crystal	case	theory	remark	result
amorphous SiO<sub>2</sub> film surface with an areal OH density of 4.1/nm²	reaction O-[C3H9Si]* + Mn(iPr-amd)2 → O-Mn(iPr-amd)* + [C3H9Si]iPr-amd (Mn(iPr-amd)2 = bis(N,N'-diisopropylacetamidinato)manganese) at a full inhibitor layer of (dimethylamino)trimethylsilane (bound by SiMe3(NMe2) + H* → SiC3H9* + C2H7N; 2.8 per nm²), less one molecule per cell,, lateral cell area: 1.45 nm²	ωB97M-V//r²SCAN+rVV10	not checked against measurements; a higher saddle may lie on the way; an unconfirmed saddle; crowded by its periodic images; one patch of a glass that a learned potential made; the slab has a lower form	activation barrier from the adsorbed state 2.74 eV
hydroxylated m-HfO<sub>2</sub>(-111) (2.3 terminal OH/nm², 2.3 bridging OH/nm²)	reaction O-H* + RuO4 → O-RuO3(OH)*, lateral cell area: 1.31 nm²	rev-vdW-DF2//r²SCAN+rVV10	r2SCAN+rVV10 missed its lab check on barriers; a lower path may exist; the adsorbed and transition states count from slightly different forms of the surface; the reference surface relaxed to a lower form; the surface rearranged as it relaxed	activation barrier from the adsorbed state 1.12 eV
TiN(111), with a full layer of O in the places of the next N, and H on one O in three	reaction O-H* + Ru(acac)2(CO)2 → O-Ru(acac)(CO)2* + Hacac (Ru(acac)2(CO)2 = bis(acetylacetonato)dicarbonylruthenium), 1.62 nm² cell	rev-vdW-DF2//r²SCAN+rVV10	r2SCAN+rVV10 missed its lab check on barriers; from a constrained structure, not a true saddle; its electronic state is in doubt	activation barrier from the adsorbed state 0.76 eV; energy of the transition state with respect to the separated reactants -0.09 eV
NH<sub>2</sub>/H-terminated Si(100)-(2×1) (one of each per dimer, all NH<sub>2</sub> on the same side of the dimer row)	reaction N-H* + RuCp2 → N-Ru(C5H5)* + CpH (RuCp2 = bis(cyclopentadienyl)ruthenium), lateral cell area: 1.18 nm²	ωB97M-V//r²SCAN+rVV10	r2SCAN+rVV10 missed its lab check on barriers; a higher saddle may lie on the way	activation barrier from the adsorbed state 2.81 eV; energy of the transition state with respect to the separated reactants 2.06 eV
clean ruthenium (0001) surface	reaction C7H18NSi* → CH2* + C6H16NSi* at a full inhibitor layer of (diethylamino)trimethylsilane (bound by SiMe3(NEt2) → SiC7H18N* + ½ H2; 1.9 per nm²), lateral cell area: 1.57 nm²	r²SCAN+rVV10	this method missed its lab check on layers' densities and losses	barrier height 0.26 eV
amorphous Si3N4 with 4.3 F and 4.3 NH per nm²	reaction RuCp2 → Ru(C5H5)* + C5H5* (opening one of the surface's Si-N bonds; RuCp2 = bis(cyclopentadienyl)ruthenium), 1.16 nm² cell	ωB97M-V//r²SCAN+rVV10	r2SCAN+rVV10 missed its lab check on barriers; a higher saddle may lie on the way; crowded by its periodic images; its edge-sharing tetrahedra may be unusually reactive; one patch of a glass that a learned potential made; the saddle covers only part of the step; the slab has a lower form	activation barrier from the adsorbed state 3.13 eV; energy of the transition state with respect to the separated reactants 2.39 eV
clean copper (100) surface	reaction Ru(EtCp)2 → C14H17Ru* + H* (by C-H scission; Ru(EtCp)2 = bis(ethylcyclopentadienyl)ruthenium) at a full inhibitor layer of aniline (bound by aniline → C6H6N* + ½ H2; 3.9 per nm²), lateral cell area: 1.01 nm²	r²SCAN+rVV10	not checked against measurements; crowded by its periodic images	activation barrier from the adsorbed state 2.89 eV
dimerized (100) face of Si<sub>0.5</sub>Ge<sub>0.5</sub> (2×1 reconstruction, every dimer atom singly H-terminated)	reaction Si-H* + MoO2Cl2 → Si-(MoO2Cl2·H)*, lateral cell area: 1.22 nm²	optB88-vdW//r²SCAN+rVV10	r2SCAN+rVV10 missed its lab check on barriers; one random arrangement of the alloy	activation barrier from the adsorbed state 0.63 eV; energy of the transition state with respect to the separated reactants 0.09 eV